compound; symmetry; case; theory; formation energy from the elements [eV/atom]
orthorhombic Sn3Ga2Sr; Pmn21; -; r2SCAN; -0.36
trigonal AlIn4N5; P3m1; -; r2SCAN; -0.33
Pd2SnRuTe6; P2/m; -; r2SCAN+rVV10; -0.34
monoclinic NbCa3O5; P21/c; -; HSE06; -2.92
monoclinic VTiNaO5; P21/c; no spin; r2SCAN; -2.80
monoclinic V2OS3; Pm; -; r2SCAN+rVV10; -1.42
BaSrCu2S3; I4mm; -; r2SCAN; -1.35
tetragonal RuMnTiGe; I-4m2; -; r2SCAN; -0.45